DFT results

DFT (PBEsol) predicts that Cs2NaCoC6N6 [Fm-3m] (+1.2% biaxial strain in the (001) plane) (remark: doubtful) has an electron effective mass of 6.13 mₑ.